DFT results

r²SCAN run on neodymium cadmium oxide Nd2Cd6O9 [No. 162] (remark: 4f moments left out) finished: net magnetization = 0.00 μB per atom
r²SCAN run on intermetallic Cu5Zn4Al [No. 164] finished: net transport spin polarization along the majority-spin direction = 0.00 %, lowest plasma frequency ωp along any direction = 5.85 eV, maximum plasma frequency over all directions = 7.95 eV, ρλ = 10.2 10⁻¹⁶ Ω m², ρλ along the best axis = 8.8 10⁻¹⁶ Ω m², product of bulk resistivity and mean free path along the least favourable axis = 15.4 10⁻¹⁶ Ω m²
r²SCAN run on Sr4Ag2HgCd3V6O24(0 1 1) [No. 15] finished: surface formation energy = 0.83 J/m²
r²SCAN run on intermetallic Ni9Pt(1 1 8) [No. 139] finished: surface formation energy = 1.58 J/m²
r2SCAN+rVV10 with the gap of HSE06, with independent particles run on ScGe2SbSe5 [No. 156] finished: film extinction coefficient at 365 nm = 3.78, n (film, λ = 365 nm) = 2.98
r2SCAN with the gap of HSE06, with independent particles run on ZnTiN2 [Pna21] finished: film extinction coefficient at 248 nm = 1.57, n (film, λ = 248 nm) = 3.43
r²SCAN run on titanium iridium niobium oxide Ti6IrNbO16 [No. 12] finished: atomic volume = 10.6 A^3/atom
r²SCAN run on InAl3SbAs3 [No. 160] finished: atomic volume = 25.7 A^3/atom
a photodiode's simulation (drift-diffusion, with HSE06's gap and AMSET on r2SCAN's bands) run on indium gallium selenide InGaSe3 [No. 9], wavelength: 470, thickness: 400, diameter: 20, bias: 0.8, gap: HSE06, bands: semilocal finished: photodetector bandwidth = 18.07 GHz, QE (λ = 470 nm) = 94 %, product of 3 dB bandwidth and QE = 17.06 GHz, photocurrent density at saturation = 4155.0 A/cm²
r²SCAN run on platinum titanium oxide Pt2TiO6 [No. 12] finished: modulus of elasticity in shear = 60 GPa, elastic modulus = 161 GPa
r²SCAN run on sodium silicide NaSi2 [No. 213] finished: net magnetization = 0.00 μB per atom
r²SCAN run on stannite Cu2ZnGeTe4 finished: modulus of elasticity in shear = 26 GPa, elastic modulus = 68 GPa
a learned potential run on BeSiP2 [No. 122], pair: Be Si finished: minimum MLIP antisite pair formation energy (cells relaxed with the MLIP, not with DFT) = 1.33 eV, MLIP energy of the most stable alternative ordering relative to the crystal (smallest cells, or any cell if clearly below the crystal, relaxed with the MLIP but not DFT) = 6 meV atom⁻¹
r²SCAN run on intermetallic MgPdSn [No. 216] finished: smallest principal plasma frequency ħω_p = 7.58 eV, intermediate-to-maximum principal plasma frequency ratio = 1, solar absorptance of a flat surface = 20 %, daylight transmittance at a film thickness of 10 nm = 68 %, plasmonic quality factor −ε1/ε2 at 633 nm = 4.43, reflectance R at λ = 633 nm = 89 %
r²SCAN run on cesium nickel telluride CsNiTe [No. 62] finished: computed band-gap energy = 0.00 eV
r2SCAN, for the best-conducting or the mean polarisation run on sodium copper sulfide NaCu3S8 [No. 148] finished: lowest plasmon energy for the most conductive or the average polarisation = 1.92 eV
r2SCAN+rVV10 run on Ba3MgTe2S3 [No. 176] finished: bulk modulus K = 29 GPa
r²SCAN run on Ca2B2O5 [No. 14] finished: electronic dielectric constant = 2.75, wavenumber of the softest optical phonon = 81 1/cm, max. Gamma-point phonon frequency (incl. LO/TO splitting) = 1496 1/cm, Pekar factor 1/ε∞ − 1/ε_0 = 0.223
Boltzmann equation in r2SCAN, with Cu's mass set to 197 run on delafossite LaCuO2 [R-3m], temperature: 300, mass of: Cu, mass: 197.0 finished: relative coherence contribution to the lattice thermal conductivity at 300 K (BTE, r2SCAN, one element's mass changed) = 1.16 %, four-phonon contribution to the total scattering rate of heat-carrying phonons at 300 K with one element's mass modified (BTE, r2SCAN) = 16.7 %, phonon MFP at 50% κL accumulation at 300 K from the r2SCAN BTE with the atomic mass of one element modified = 67.6 nm, r2SCAN phonon thermal conductivity in the a direction at 300 K from Boltzmann transport theory with one element's mass artificially altered = 8.96 W/(m·K), phonon thermal conductivity along the b axis at T = 300 K from r²SCAN Boltzmann transport calculations with the mass of one atomic species modified = 8.96 W/(m·K), c-axis lattice thermal conductivity at 300 K from the Boltzmann transport equation in r2SCAN with the atomic mass of one element altered = 15.17 W/(m·K)
DD-RSH-CAM with spin-orbit coupling run on Zn3Se2Cl2 [P-4m2] finished: computed band-gap energy = 4.32 eV
r2SCAN+U run on Nb3V3O8 [P2/m] finished: net magnetization = 0.00 μB per atom
r2SCANh run on LiAlTiO4 [Imma] finished: atomic volume = 9.7 A^3/atom
Boltzmann equation in PET-OMat, on a structure that the potential relaxed and DFT didn't run on magnesium iron oxide MgFe2O4 [No. 227], temperature: 300 finished: κC/(κP + κC) at 300 K (phonon BTE, ML potential) = 3.41 %, fractional four-phonon scattering rate Γ4/Γ_tot of heat-carrying phonons at 300 K from the Boltzmann transport equation (BTE) using an ML interatomic potential = 2.9 %, phonon mean free path at 50% cumulative lattice thermal conductivity at 300 K (BTE, machine-learning potential) = 95.6 nm, a-axis lattice thermal conductivity at 300 K (BTE, machine-learned potential) = 19.60 W/(m·K), κL along b at 300 K (BTE, MLIP) = 19.60 W/(m·K), κph ∥ c (300 K, BTE, ML potential) = 19.60 W/(m·K)
phonons alone in r2SCAN, at 300 K run on intermetallic DyNiSn [No. 62] finished: r2SCAN electron mean free path at 300 K = 5.5 nm
r²SCAN run on Ti4N3 [P2/c], (10-1) surface finished: surface formation energy = 1.75 J/m²
r2SCAN+rVV10 run on barium cadmium antimonide Ba11Cd6Sb12 [No. 12] finished: mass density = 5.78 g/cm^3, energy above the lowest-energy combination of other phases = -2 meV atom⁻¹, cohesive energy = 3.32 eV atom⁻¹
Boltzmann equation in r2SCAN+rVV10 run on Zn4Te3Se [P-43m], temperature: 300, grain: 50 finished: direction-averaged lattice contribution to the thermal conductivity at 300 K from Boltzmann transport theory at the r2SCAN level = 13.15 W/(m·K), lattice thermal conductivity along the least conductive direction at 300 K (BTE, r2SCAN) = 13.15 W/(m·K), lattice thermal conductivity anisotropy ratio κ_max/κ_min at 300 K (BTE, r2SCAN) = 1.00, r2SCAN BTE mode-averaged phonon linewidth normalized by frequency at 300 K = 1.03 %, off-diagonal share of the lattice thermal conductivity at 300 K from r2SCAN Boltzmann transport = 1.67 %, average lattice thermal conductivity at 300 K for a grain size of 50 nm (r2SCAN+rVV10) = 4.3 W/(m·K)
r²SCAN run on calcium beryllium arsenide CaBe2As2 [No. 164] finished: E_form = -0.76 eV atom⁻¹
r2SCAN+U run on Mg8Ni3Mn2O13 [P1] finished: largest local moment = 4.18 μ_B, saturation magnetization = 0.09 T, energy change from FM to the most stable non-FM ordering = -31 meV per magnetic atom
r²SCAN run on WAs6O12 [No. 148] finished: atomic volume = 15.4 A^3/atom
the Bethe-Salpeter equation (on r2SCAN's bands, from G0W0's gap) run on GaAlH4S2BrCl5 [No. 1], gap: G0W0 finished: computed lowest dipole-allowed excitonic transition energy (using the G_0W_0 gap) = 5.98 eV
r2SCAN with independent particles and G0W0's gap, at long wavelengths run on Ta2O3Cl3 [No. 123], gap: G0W0, wavelength: 444, thickness: 500 finished: index of refraction n(λ → ∞) at the independent-particle level = 1.73, independent-particle birefringence Δn in the long-wavelength limit = 0.021